{"compound": "MoLiNa₂O₃F₃", "space_group": "R3", "method": "vdW-DF3-opt1", "remark": "doubtful: the cell and its end members may not have kept one structure", "enthalpy of mixing ΔH_mix from the R3 end members Na₃MoO₃F₃ and Li₃MoO₃F₃ [meV per atom]": 8.495}